First-principles data

Al₂Bi₂Na₂O₇ (P-3); r²SCAN, on the structure from r²SCAN; ion-clamped dielectric constant from the r2SCAN meta-GGA 3.35